Relaxed structures from a DFT study of the reaction N-AlMeCl* + NH2 → N-AlCl(NH2)* + Me (ligand's substitution by a radical; following N-H* + AlMe2Cl → N-AlMeCl* + CH4; the grafted Al is bonded to one N and one NH2 of the surface) on AlN(10-10), with one NH2 on each top Al and one H on each top N

They can include metastable forms, forms that only their symmetry keeps from distorting, and reference structures, such as a clean host or a free molecule. Many lattices were held, and may come from another functional. Learned potentials proposed many of the starting structures, and made any amorphous part.

A slab (49 Al, 1 Cl, 37 H and 61 N atoms), relaxed in r2SCAN+rVV10 with the first 72 atoms held:
148
Lattice="10.556 0 0 -4.6852 8.7729 0 0 0 27.5" pbc="T T F"
H 1.182 0.505 6
H 3.92 1.971 6
H 6.657 3.428 6
H -1.161 4.895 6
H 1.577 6.352 6
H 4.315 7.818 6
H 2.739 0.37 6.476
H 5.476 1.83 6.475
H 8.215 3.294 6.476
H 0.396 4.754 6.476
H 3.135 6.218 6.476
H 5.872 7.679 6.476
N 1.778 0.233 6.77
N 4.515 1.695 6.77
N 7.253 3.156 6.77
N -0.566 4.62 6.77
N 2.173 6.081 6.771
N 4.91 7.544 6.77
H 8.093 1.277 7.665
H 0.274 2.738 7.665
H 3.012 4.201 7.665
H 5.75 5.662 7.665
H -2.068 7.125 7.665
H 0.67 8.586 7.665
Al 1.391 0.721 8.49
Al 4.128 2.183 8.49
Al 6.866 3.645 8.49
Al -0.952 5.107 8.49
Al 1.786 6.569 8.49
Al 4.524 8.031 8.49
N 8.298 0.921 8.608
N 0.48 2.384 8.607
N 3.218 3.846 8.607
N 5.956 5.308 8.607
N -1.863 6.77 8.607
N 0.875 8.232 8.607
N 3.023 0.95 9.423
N 5.761 2.412 9.423
N -2.057 3.875 9.423
N 0.681 5.337 9.423
N 3.418 6.799 9.423
N -4.4 8.261 9.423
Al 6.633 0.752 9.457
Al 9.371 2.214 9.457
Al 1.553 3.676 9.457
Al 4.29 5.138 9.457
Al 7.028 6.6 9.457
Al -0.79 8.062 9.457
Al 0.003 0.001 11.213
N 6.924 0.212 11.232
Al 2.741 1.463 11.213
N -0.894 1.674 11.232
Al 5.479 2.925 11.213
N 1.844 3.136 11.232
Al -2.339 4.387 11.213
N 4.581 4.598 11.232
Al 0.398 5.849 11.213
N -3.237 6.06 11.232
Al 3.136 7.311 11.213
N -0.499 7.522 11.232
Al 5.278 0.001 12.131
N 1.648 0.214 12.116
Al 8.016 1.463 12.131
N 4.386 1.676 12.116
Al 0.198 2.925 12.131
N 7.124 3.138 12.116
Al 2.936 4.387 12.131
N -0.694 4.6 12.116
Al 5.673 5.849 12.131
N 2.043 6.062 12.116
Al -2.145 7.311 12.131
N 4.781 7.524 12.116
Al 1.371 0.73 13.908
N 8.294 0.946 13.919
Al 4.107 2.194 13.9
N 0.476 2.402 13.92
Al 6.847 3.654 13.908
N 3.212 3.868 13.915
Al -0.971 5.12 13.905
N 5.953 5.329 13.917
Al 1.765 6.579 13.909
N -1.866 6.793 13.915
Al 4.5 8.044 13.905
N 0.872 8.253 13.92
Al 6.65 0.73 14.82
N 3.024 0.941 14.804
Al -1.17 2.191 14.823
N 5.748 2.4 14.8
Al 1.563 3.658 14.811
N -2.057 3.867 14.802
Al 4.302 5.125 14.808
N 0.669 5.329 14.809
Al -3.511 6.583 14.814
N 3.411 6.798 14.803
Al -0.772 8.035 14.819
N 6.145 8.255 14.806
Al 10.52 0.011 16.583
N 6.932 0.226 16.612
Al 2.735 1.487 16.573
N 9.65 1.67 16.618
Al 5.453 2.943 16.57
N 1.847 3.135 16.598
Al -2.338 4.419 16.572
N 4.576 4.594 16.59
Al 0.417 5.867 16.605
N -3.217 6.07 16.596
Al 3.106 7.317 16.596
N -0.499 7.512 16.61
N 1.64 0.211 17.389
N 7.112 3.151 17.384
N -0.671 4.562 17.446
N 4.79 7.486 17.428
Al 8.006 1.486 17.538
N 4.406 1.629 17.46
Al 0.219 2.873 17.548
Al 2.919 4.424 17.455
Al 5.703 5.814 17.518
N 2.038 6.075 17.468
Al -2.139 7.319 17.527
Al 0.627 8.705 17.526
H 6.902 3.485 18.334
H 1.563 0.525 18.358
H 4.224 1.955 18.414
H -0.813 4.852 18.421
H 4.584 7.675 18.424
N 5.989 5.255 19.24
N 1.037 8.082 19.25
N 8.123 1.207 19.35
N 0.552 2.399 19.281
N 2.999 4.344 19.314
N -1.932 7.187 19.321
Al 2.062 6.269 19.405
H 6.94 5.395 19.571
H 0.462 1.477 19.684
H 9.025 1.489 19.724
H 2.447 3.602 19.739
H 3.93 4.339 19.725
H 1.695 8.706 19.719
H -1.332 6.559 19.842
H 0.194 8.032 19.822
H 7.45 1.743 19.893
H 5.395 5.776 19.885
H -2.721 7.412 19.915
H 0.383 3.075 20.019
N 3.519 6.981 20.26
H 3.543 7.98 20.443
Cl 0.432 5.385 20.672
H 3.836 6.497 21.093

A slab (49 Al, 1 Cl, 37 H and 61 N atoms), relaxed in r2SCAN+rVV10 with the first 72 atoms held:
148
Lattice="10.556 0 0 -4.6852 8.7729 0 0 0 27.5" pbc="T T F"
H 1.182 0.505 6
H 3.92 1.971 6
H 6.657 3.428 6
H -1.161 4.895 6
H 1.577 6.352 6
H 4.315 7.818 6
H 2.739 0.37 6.476
H 5.476 1.83 6.475
H 8.215 3.294 6.476
H 0.396 4.754 6.476
H 3.135 6.218 6.476
H 5.872 7.679 6.476
N 1.778 0.233 6.77
N 4.515 1.695 6.77
N 7.253 3.156 6.77
N -0.566 4.62 6.77
N 2.173 6.081 6.771
N 4.91 7.544 6.77
H 8.093 1.277 7.665
H 0.274 2.738 7.665
H 3.012 4.201 7.665
H 5.75 5.662 7.665
H -2.068 7.125 7.665
H 0.67 8.586 7.665
Al 1.391 0.721 8.49
Al 4.128 2.183 8.49
Al 6.866 3.645 8.49
Al -0.952 5.107 8.49
Al 1.786 6.569 8.49
Al 4.524 8.031 8.49
N 8.298 0.921 8.608
N 0.48 2.384 8.607
N 3.218 3.846 8.607
N 5.956 5.308 8.607
N -1.863 6.77 8.607
N 0.875 8.232 8.607
N 3.023 0.95 9.423
N 5.761 2.412 9.423
N -2.057 3.875 9.423
N 0.681 5.337 9.423
N 3.418 6.799 9.423
N -4.4 8.261 9.423
Al 6.633 0.752 9.457
Al 9.371 2.214 9.457
Al 1.553 3.676 9.457
Al 4.29 5.138 9.457
Al 7.028 6.6 9.457
Al -0.79 8.062 9.457
Al 0.003 0.001 11.213
N 6.924 0.212 11.232
Al 2.741 1.463 11.213
N -0.894 1.674 11.232
Al 5.479 2.925 11.213
N 1.844 3.136 11.232
Al -2.339 4.387 11.213
N 4.581 4.598 11.232
Al 0.398 5.849 11.213
N -3.237 6.06 11.232
Al 3.136 7.311 11.213
N -0.499 7.522 11.232
Al 5.278 0.001 12.131
N 1.648 0.214 12.116
Al 8.016 1.463 12.131
N 4.386 1.676 12.116
Al 0.198 2.925 12.131
N 7.124 3.138 12.116
Al 2.936 4.387 12.131
N -0.694 4.6 12.116
Al 5.673 5.849 12.131
N 2.043 6.062 12.116
Al -2.145 7.311 12.131
N 4.781 7.524 12.116
Al 1.371 0.731 13.908
N 8.292 0.944 13.916
Al 4.109 2.194 13.904
N 0.476 2.404 13.918
Al 6.847 3.655 13.908
N 3.214 3.868 13.916
Al -0.971 5.121 13.907
N 5.954 5.329 13.917
Al 1.765 6.579 13.907
N -1.866 6.794 13.915
Al 4.5 8.043 13.905
N 0.872 8.253 13.919
Al 6.65 0.729 14.819
N 3.024 0.944 14.805
Al 9.384 2.193 14.816
N 5.752 2.402 14.81
Al 1.566 3.658 14.812
N -2.062 3.869 14.805
Al 4.306 5.121 14.81
N 0.672 5.33 14.809
Al -3.51 6.583 14.815
N 3.412 6.794 14.804
Al -0.773 8.037 14.819
N 6.145 8.252 14.802
Al 10.528 0.019 16.577
N 6.93 0.218 16.607
Al 2.733 1.48 16.581
N 9.648 1.674 16.601
Al 5.465 2.938 16.586
N 1.853 3.138 16.601
Al -2.34 4.419 16.579
N 4.585 4.593 16.597
Al 0.414 5.875 16.6
N -3.22 6.071 16.6
Al 3.1 7.314 16.591
N -0.504 7.516 16.606
N 1.637 0.209 17.395
N 7.13 3.142 17.42
N -0.673 4.574 17.433
N 4.782 7.493 17.424
Al 8.011 1.465 17.537
N 4.408 1.628 17.464
Al 0.214 2.884 17.529
Al 2.921 4.422 17.455
Al 5.703 5.825 17.515
N 2.038 6.075 17.476
Al -2.144 7.328 17.539
Al 0.625 8.705 17.526
H 1.487 0.602 18.338
H 4.229 1.945 18.422
H 6.906 3.459 18.372
H -0.794 4.843 18.416
H 4.611 7.702 18.417
N 0.528 2.276 19.226
N 8.063 1.136 19.324
N 3.047 4.36 19.311
N 5.972 5.316 19.258
N -1.93 7.161 19.326
N 1.001 8.062 19.255
Al 2.02 6.282 19.409
H -0.196 1.637 19.546
H 6.936 5.464 19.55
H 6.268 0.005 19.706
H 8.438 0.293 19.746
H 4.008 4.376 19.657
H 2.553 3.633 19.818
H 0.122 7.987 19.772
H 5.429 5.878 19.909
H -1.387 6.495 19.861
H -2.625 7.568 19.94
H 8.209 1.905 19.967
H 0.612 2.969 19.963
N 3.397 6.998 20.415
Cl 0.414 5.305 20.624
H 3.85 6.318 21.018
H 3.113 7.746 21.041

A slab (49 Al, 1 C, 1 Cl, 40 H and 61 N atoms, net moment 1 μB), relaxed in r2SCAN+rVV10 with the first 72 atoms held:
152
Lattice="10.556 0 0 -4.6852 8.7729 0 0 0 30" pbc="T T F"
H 1.182 0.505 6
H 3.92 1.971 6
H 6.657 3.428 6
H -1.161 4.895 6
H 1.577 6.352 6
H 4.315 7.818 6
H 2.739 0.37 6.476
H 5.476 1.83 6.475
H 8.215 3.294 6.476
H 0.396 4.754 6.476
H 3.135 6.218 6.476
H 5.872 7.679 6.476
N 1.778 0.233 6.77
N 4.515 1.695 6.77
N 7.253 3.156 6.77
N -0.566 4.62 6.77
N 2.173 6.081 6.771
N 4.91 7.544 6.77
H 8.093 1.277 7.665
H 0.274 2.738 7.665
H 3.012 4.201 7.665
H 5.75 5.662 7.665
H -2.068 7.125 7.665
H 0.67 8.586 7.665
Al 1.391 0.721 8.49
Al 4.128 2.183 8.49
Al 6.866 3.645 8.49
Al -0.952 5.107 8.49
Al 1.786 6.569 8.49
Al 4.524 8.031 8.49
N 8.298 0.921 8.608
N 0.48 2.384 8.607
N 3.218 3.846 8.607
N 5.956 5.308 8.607
N -1.863 6.77 8.607
N 0.875 8.232 8.607
N 3.023 0.95 9.423
N 5.761 2.412 9.423
N -2.057 3.875 9.423
N 0.681 5.337 9.423
N 3.418 6.799 9.423
N -4.4 8.261 9.423
Al 6.633 0.752 9.457
Al 9.371 2.214 9.457
Al 1.553 3.676 9.457
Al 4.29 5.138 9.457
Al 7.028 6.6 9.457
Al -0.79 8.062 9.457
Al 0.003 0.001 11.213
N 6.924 0.212 11.232
Al 2.741 1.463 11.213
N -0.894 1.674 11.232
Al 5.479 2.925 11.213
N 1.844 3.136 11.232
Al -2.339 4.387 11.213
N 4.581 4.598 11.232
Al 0.398 5.849 11.213
N -3.237 6.06 11.232
Al 3.136 7.311 11.213
N -0.499 7.522 11.232
Al 5.278 0.001 12.131
N 1.648 0.214 12.116
Al 8.016 1.463 12.131
N 4.386 1.676 12.116
Al 0.198 2.925 12.131
N 7.124 3.138 12.116
Al 2.936 4.387 12.131
N -0.694 4.6 12.116
Al 5.673 5.849 12.131
N 2.043 6.062 12.116
Al -2.145 7.311 12.131
N 4.781 7.524 12.116
Al 1.369 0.732 13.902
N 8.293 0.942 13.916
Al 4.108 2.194 13.9
N 0.476 2.408 13.921
Al 6.848 3.658 13.904
N 3.213 3.869 13.919
Al -0.965 5.122 13.91
N 5.95 5.33 13.919
Al 1.764 6.579 13.911
N -1.865 6.791 13.915
Al 4.497 8.04 13.905
N 0.873 8.253 13.918
Al 6.652 0.728 14.817
N 3.02 0.941 14.79
Al 9.382 2.196 14.813
N 5.756 2.402 14.795
Al 1.567 3.662 14.821
N -2.059 3.872 14.798
Al 4.303 5.121 14.819
N 0.677 5.335 14.827
Al -3.51 6.582 14.815
N 3.406 6.793 14.819
Al -0.774 8.035 14.814
N 6.143 8.251 14.789
Al 10.539 0.025 16.558
N 6.928 0.206 16.613
Al 2.722 1.493 16.559
N 9.641 1.671 16.598
Al 5.458 2.953 16.563
N 1.843 3.154 16.609
Al -2.346 4.418 16.572
N 4.578 4.61 16.606
Al 0.425 5.862 16.628
N -3.22 6.072 16.601
Al 3.103 7.302 16.608
N -0.489 7.508 16.601
N 1.651 0.202 17.37
N 4.395 1.648 17.405
N 7.121 3.138 17.394
N -0.683 4.564 17.443
N 4.792 7.504 17.422
Al 8.004 1.477 17.527
Al 0.213 2.875 17.531
Al 2.947 4.385 17.543
Al 5.705 5.823 17.529
Al -2.138 7.329 17.53
Al 0.586 8.761 17.481
N 2.049 6.067 17.576
H 1.416 0.614 18.296
H 4.151 2.026 18.335
H 6.896 3.526 18.327
H -0.815 4.823 18.426
H 4.672 7.784 18.398
N 0.531 2.166 19.181
N 3.363 3.782 19.218
N 6.105 5.284 19.231
N 8.028 1.221 19.339
N -1.946 7.102 19.313
N 0.942 8.265 19.264
Al 1.901 6.602 19.396
H 4.313 3.913 19.546
H 6.968 5.733 19.547
H 6.268 0.215 19.629
H -0.278 1.971 19.759
H 1.253 2.553 19.773
H -1.334 6.486 19.83
H 0.094 8.253 19.837
H 8.515 0.512 19.87
H 7.962 2.047 19.923
H 2.75 3.846 20.019
H 5.432 5.414 19.975
H -2.334 7.773 19.964
H 4.362 7.297 20.304
Cl 0.57 5.274 20.549
C 3.398 6.906 20.647
H 3.624 5.973 21.176
H 3.03 7.606 21.411
N -0.405 8.155 22.12
H -0.318 7.147 22.301
H 0.152 8.585 22.868

A slab (49 Al, 1 C, 1 Cl, 40 H and 61 N atoms, net moment 1 μB), relaxed in r2SCAN+rVV10 with the first 72 atoms held:
152
Lattice="10.556 0 0 -4.6852 8.7729 0 0 0 30" pbc="T T F"
H 1.182 0.505 6
H 3.92 1.971 6
H 6.657 3.428 6
H -1.161 4.895 6
H 1.577 6.352 6
H 4.315 7.818 6
H 2.739 0.37 6.476
H 5.476 1.83 6.475
H 8.215 3.294 6.476
H 0.396 4.754 6.476
H 3.135 6.218 6.476
H 5.872 7.679 6.476
N 1.778 0.233 6.77
N 4.515 1.695 6.77
N 7.253 3.156 6.77
N -0.566 4.62 6.77
N 2.173 6.081 6.771
N 4.91 7.544 6.77
H 8.093 1.277 7.665
H 0.274 2.738 7.665
H 3.012 4.201 7.665
H 5.75 5.662 7.665
H -2.068 7.125 7.665
H 0.67 8.586 7.665
Al 1.391 0.721 8.49
Al 4.128 2.183 8.49
Al 6.866 3.645 8.49
Al -0.952 5.107 8.49
Al 1.786 6.569 8.49
Al 4.524 8.031 8.49
N 8.298 0.921 8.608
N 0.48 2.384 8.607
N 3.218 3.846 8.607
N 5.956 5.308 8.607
N -1.863 6.77 8.607
N 0.875 8.232 8.607
N 3.023 0.95 9.423
N 5.761 2.412 9.423
N -2.057 3.875 9.423
N 0.681 5.337 9.423
N 3.418 6.799 9.423
N -4.4 8.261 9.423
Al 6.633 0.752 9.457
Al 9.371 2.214 9.457
Al 1.553 3.676 9.457
Al 4.29 5.138 9.457
Al 7.028 6.6 9.457
Al -0.79 8.062 9.457
Al 0.003 0.001 11.213
N 6.924 0.212 11.232
Al 2.741 1.463 11.213
N -0.894 1.674 11.232
Al 5.479 2.925 11.213
N 1.844 3.136 11.232
Al -2.339 4.387 11.213
N 4.581 4.598 11.232
Al 0.398 5.849 11.213
N -3.237 6.06 11.232
Al 3.136 7.311 11.213
N -0.499 7.522 11.232
Al 5.278 0.001 12.131
N 1.648 0.214 12.116
Al 8.016 1.463 12.131
N 4.386 1.676 12.116
Al 0.198 2.925 12.131
N 7.124 3.138 12.116
Al 2.936 4.387 12.131
N -0.694 4.6 12.116
Al 5.673 5.849 12.131
N 2.043 6.062 12.116
Al -2.145 7.311 12.131
N 4.781 7.524 12.116
Al 1.369 0.732 13.902
N 8.292 0.942 13.916
Al 4.108 2.194 13.9
N 0.476 2.408 13.921
Al 6.847 3.658 13.904
N 3.213 3.869 13.919
Al -0.965 5.122 13.91
N 5.95 5.33 13.919
Al 1.764 6.579 13.911
N -1.865 6.791 13.915
Al 4.496 8.04 13.905
N 0.873 8.252 13.919
Al 6.652 0.728 14.817
N 3.02 0.941 14.79
Al 9.381 2.196 14.812
N 5.755 2.402 14.795
Al 1.567 3.662 14.821
N -2.059 3.872 14.798
Al 4.303 5.121 14.819
N 0.677 5.335 14.827
Al -3.511 6.582 14.815
N 3.405 6.793 14.819
Al -0.774 8.035 14.814
N 6.143 8.25 14.789
Al 10.539 0.025 16.558
N 6.928 0.206 16.614
Al 2.723 1.492 16.559
N 9.642 1.672 16.598
Al 5.457 2.953 16.563
N 1.843 3.154 16.609
Al -2.346 4.418 16.572
N 4.578 4.61 16.606
Al 0.424 5.862 16.628
N -3.22 6.072 16.601
Al 3.103 7.302 16.608
N -0.489 7.508 16.602
N 1.65 0.202 17.37
N 4.395 1.648 17.406
N 7.12 3.138 17.394
N -0.684 4.564 17.443
N 4.792 7.505 17.422
Al 8.005 1.478 17.527
Al 0.212 2.875 17.531
Al 2.946 4.385 17.543
Al 5.705 5.824 17.529
Al -2.138 7.329 17.53
Al 0.586 8.761 17.483
N 2.049 6.067 17.575
H 1.413 0.611 18.297
H 4.152 2.027 18.336
H 6.895 3.527 18.327
H -0.818 4.824 18.426
H 4.671 7.783 18.398
N 0.538 2.169 19.182
N 3.361 3.786 19.219
N 6.105 5.285 19.232
N 8.034 1.225 19.339
N -1.95 7.1 19.313
N 0.951 8.266 19.263
Al 1.903 6.6 19.396
H 4.311 3.926 19.546
H 6.969 5.735 19.545
H 6.292 0.21 19.618
H 1.289 2.54 19.748
H -0.26 2.011 19.784
H -1.321 6.501 19.83
H 8.553 0.538 19.869
H 7.954 2.056 19.915
H 0.115 8.266 19.852
H 2.748 3.854 20.021
H 5.432 5.418 19.976
H -2.335 7.778 19.959
H 4.362 7.294 20.306
Cl 0.57 5.273 20.547
C 3.398 6.907 20.65
H 3.62 5.98 21.19
H 3.029 7.617 21.405
N -0.344 8.144 22.105
H -0.369 7.131 22.279
H 0.329 8.487 22.802

A slab (49 Al, 1 C, 1 Cl, 40 H and 61 N atoms, net moment 1 μB), relaxed in r2SCAN+rVV10 with the first 72 atoms held:
152
Lattice="10.556 0 0 -4.6852 8.7729 0 0 0 30" pbc="T T F"
H 1.182 0.505 6
H 3.92 1.971 6
H 6.657 3.428 6
H -1.161 4.895 6
H 1.577 6.352 6
H 4.315 7.818 6
H 2.739 0.37 6.476
H 5.476 1.83 6.475
H 8.215 3.294 6.476
H 0.396 4.754 6.476
H 3.135 6.218 6.476
H 5.872 7.679 6.476
N 1.778 0.233 6.77
N 4.515 1.695 6.77
N 7.253 3.156 6.77
N -0.566 4.62 6.77
N 2.173 6.081 6.771
N 4.91 7.544 6.77
H 8.093 1.277 7.665
H 0.274 2.738 7.665
H 3.012 4.201 7.665
H 5.75 5.662 7.665
H -2.068 7.125 7.665
H 0.67 8.586 7.665
Al 1.391 0.721 8.49
Al 4.128 2.183 8.49
Al 6.866 3.645 8.49
Al -0.952 5.107 8.49
Al 1.786 6.569 8.49
Al 4.524 8.031 8.49
N 8.298 0.921 8.608
N 0.48 2.384 8.607
N 3.218 3.846 8.607
N 5.956 5.308 8.607
N -1.863 6.77 8.607
N 0.875 8.232 8.607
N 3.023 0.95 9.423
N 5.761 2.412 9.423
N -2.057 3.875 9.423
N 0.681 5.337 9.423
N 3.418 6.799 9.423
N -4.4 8.261 9.423
Al 6.633 0.752 9.457
Al 9.371 2.214 9.457
Al 1.553 3.676 9.457
Al 4.29 5.138 9.457
Al 7.028 6.6 9.457
Al -0.79 8.062 9.457
Al 0.003 0.001 11.213
N 6.924 0.212 11.232
Al 2.741 1.463 11.213
N -0.894 1.674 11.232
Al 5.479 2.925 11.213
N 1.844 3.136 11.232
Al -2.339 4.387 11.213
N 4.581 4.598 11.232
Al 0.398 5.849 11.213
N -3.237 6.06 11.232
Al 3.136 7.311 11.213
N -0.499 7.522 11.232
Al 5.278 0.001 12.131
N 1.648 0.214 12.116
Al 8.016 1.463 12.131
N 4.386 1.676 12.116
Al 0.198 2.925 12.131
N 7.124 3.138 12.116
Al 2.936 4.387 12.131
N -0.694 4.6 12.116
Al 5.673 5.849 12.131
N 2.043 6.062 12.116
Al -2.145 7.311 12.131
N 4.781 7.524 12.116
Al 1.367 0.733 13.899
N 8.295 0.94 13.91
Al 4.106 2.195 13.897
N 0.48 2.411 13.92
Al 6.846 3.659 13.901
N 3.213 3.871 13.922
Al -0.958 5.123 13.913
N 5.945 5.33 13.923
Al 1.767 6.578 13.92
N -1.864 6.789 13.911
Al 4.491 8.034 13.911
N 0.874 8.252 13.917
Al 6.657 0.727 14.809
N 3.018 0.94 14.784
Al -1.173 2.196 14.803
N 5.754 2.403 14.787
Al 1.568 3.667 14.828
N -2.058 3.871 14.787
Al 4.297 5.124 14.83
N 0.681 5.339 14.843
Al -3.509 6.581 14.809
N 3.401 6.793 14.846
Al -0.775 8.031 14.808
N 6.143 8.246 14.782
Al 10.54 0.019 16.546
Al 2.718 1.504 16.547
N 6.939 0.205 16.599
N 9.646 1.665 16.583
Al 5.449 2.96 16.551
N 1.843 3.165 16.618
Al -2.342 4.412 16.558
N 4.567 4.619 16.626
N -3.21 6.073 16.596
N -0.488 7.5 16.593
Al 0.441 5.857 16.664
Al 3.092 7.286 16.66
N 1.652 0.203 17.353
N 4.391 1.651 17.373
N 7.118 3.128 17.366
N -0.691 4.547 17.438
N 4.81 7.5 17.44
Al 0.589 8.772 17.428
Al 8.009 1.479 17.502
Al 0.21 2.862 17.528
Al 5.725 5.815 17.524
Al -2.128 7.338 17.517
Al 2.928 4.405 17.592
N 2.029 6.09 17.681
H 1.404 0.589 18.285
H 4.148 2.001 18.314
H 6.914 3.543 18.295
H -0.823 4.806 18.422
H 4.705 7.815 18.406
N 0.567 2.117 19.172
N 3.371 3.687 19.232
N 6.241 5.218 19.188
N 0.912 8.364 19.212
N 8.081 1.208 19.324
N -1.906 7.188 19.316
H 4.332 3.802 19.535
H 7.1 5.692 19.477
H 6.282 0.28 19.565
H 1.444 2.431 19.579
H 4.215 6.345 19.62
Al 1.746 6.695 19.637
H 8.856 0.719 19.755
H 0.055 8.413 19.764
H 7.943 2.054 19.87
H -0.134 2.235 19.892
H -1.37 6.529 19.865
H -2.518 7.705 19.935
H 2.785 3.88 20.037
H 5.649 5.186 20.006
Cl 0.46 5.068 20.411
C 3.616 6.668 20.472
H 4.034 7.599 20.857
H 3.707 5.898 21.241
N 1.582 7.441 21.624
H 2.065 8.305 21.879
H 1.73 6.788 22.394

A slab (49 Al, 1 C, 1 Cl, 40 H and 61 N atoms, net moment 1 μB), relaxed in r2SCAN+rVV10 with the first 72 atoms held:
152
Lattice="10.556 0 0 -4.6852 8.7729 0 0 0 30" pbc="T T F"
H 1.182 0.505 6
H 3.92 1.971 6
H 6.657 3.428 6
H -1.161 4.895 6
H 1.577 6.352 6
H 4.315 7.818 6
H 2.739 0.37 6.476
H 5.476 1.83 6.475
H 8.215 3.294 6.476
H 0.396 4.754 6.476
H 3.135 6.218 6.476
H 5.872 7.679 6.476
N 1.778 0.233 6.77
N 4.515 1.695 6.77
N 7.253 3.156 6.77
N -0.566 4.62 6.77
N 2.173 6.081 6.771
N 4.91 7.544 6.77
H 8.093 1.277 7.665
H 0.274 2.738 7.665
H 3.012 4.201 7.665
H 5.75 5.662 7.665
H -2.068 7.125 7.665
H 0.67 8.586 7.665
Al 1.391 0.721 8.49
Al 4.128 2.183 8.49
Al 6.866 3.645 8.49
Al -0.952 5.107 8.49
Al 1.786 6.569 8.49
Al 4.524 8.031 8.49
N 8.298 0.921 8.608
N 0.48 2.384 8.607
N 3.218 3.846 8.607
N 5.956 5.308 8.607
N -1.863 6.77 8.607
N 0.875 8.232 8.607
N 3.023 0.95 9.423
N 5.761 2.412 9.423
N -2.057 3.875 9.423
N 0.681 5.337 9.423
N 3.418 6.799 9.423
N -4.4 8.261 9.423
Al 6.633 0.752 9.457
Al 9.371 2.214 9.457
Al 1.553 3.676 9.457
Al 4.29 5.138 9.457
Al 7.028 6.6 9.457
Al -0.79 8.062 9.457
Al 0.003 0.001 11.213
N 6.924 0.212 11.232
Al 2.741 1.463 11.213
N -0.894 1.674 11.232
Al 5.479 2.925 11.213
N 1.844 3.136 11.232
Al -2.339 4.387 11.213
N 4.581 4.598 11.232
Al 0.398 5.849 11.213
N -3.237 6.06 11.232
Al 3.136 7.311 11.213
N -0.499 7.522 11.232
Al 5.278 0.001 12.131
N 1.648 0.214 12.116
Al 8.016 1.463 12.131
N 4.386 1.676 12.116
Al 0.198 2.925 12.131
N 7.124 3.138 12.116
Al 2.936 4.387 12.131
N -0.694 4.6 12.116
Al 5.673 5.849 12.131
N 2.043 6.062 12.116
Al -2.145 7.311 12.131
N 4.781 7.524 12.116
Al 1.371 0.731 13.908
N 8.293 0.944 13.916
Al 4.109 2.193 13.904
N 0.476 2.404 13.919
Al 6.847 3.655 13.908
N 3.215 3.867 13.916
Al -0.971 5.121 13.906
N 5.954 5.329 13.917
Al 1.765 6.579 13.907
N -1.867 6.793 13.915
Al 4.5 8.043 13.905
N 0.872 8.253 13.919
Al 6.651 0.728 14.818
N 3.023 0.944 14.806
Al 9.383 2.193 14.816
N 5.752 2.402 14.808
Al 1.566 3.657 14.81
N -2.062 3.869 14.803
Al 4.307 5.121 14.809
N 0.672 5.329 14.807
Al -3.511 6.583 14.815
N 3.412 6.793 14.804
Al -0.774 8.037 14.818
N 6.145 8.253 14.802
Al 10.529 0.019 16.578
N 6.931 0.217 16.607
Al 2.733 1.479 16.582
N 9.648 1.673 16.602
Al 5.465 2.939 16.584
N 1.853 3.137 16.598
Al -2.342 4.419 16.577
N 4.585 4.594 16.596
Al 0.413 5.876 16.598
N -3.222 6.07 16.599
Al 3.1 7.314 16.591
N -0.504 7.517 16.604
N 1.638 0.208 17.399
N 7.129 3.142 17.418
N -0.674 4.575 17.428
N 4.782 7.493 17.426
Al 8.01 1.466 17.537
N 4.409 1.628 17.463
Al 0.214 2.886 17.524
Al 2.921 4.422 17.45
Al 5.701 5.825 17.515
N 2.037 6.074 17.477
Al -2.143 7.324 17.539
Al 0.625 8.705 17.524
H 1.488 0.59 18.346
H 4.235 1.946 18.421
H 6.902 3.47 18.367
H -0.798 4.843 18.412
H 4.611 7.704 18.419
N 0.524 2.294 19.227
N 8.062 1.143 19.325
N 3.045 4.35 19.306
N 5.988 5.304 19.252
N -1.929 7.143 19.322
N 0.993 8.061 19.255
Al 2.011 6.281 19.408
H -0.207 1.66 19.539
H 6.946 5.504 19.54
H 6.251 0.004 19.714
H 4.002 4.355 19.66
H 8.429 0.303 19.758
H 2.543 3.619 19.801
H 0.107 7.978 19.761
H 5.421 5.816 19.922
H -1.381 6.477 19.852
H -2.619 7.548 19.947
H 8.189 1.916 19.967
H 0.587 3 19.955
N 3.388 6.998 20.415
Cl 0.42 5.31 20.643
H 3.831 6.315 21.023
H 3.089 7.739 21.042
H 5.652 8.074 21.124
H 1.079 0.634 21.36
C -4.053 8.47 21.667
H -3.68 7.951 22.54
